compound, space group, theory, remark, energy relative to the composition-weighted average of HfNAt and HfNBr in their Pmmn forms [meV/atom]
Hf2N2AtBr, C2/c, optB86b-vdW, doubtful: it includes the strain energy of another functional's geometry, -3.793